We ran r²SCAN+D3(BJ) on AuBr3 (P21/c) and found that its calculated Eg^dir is 0.916 eV.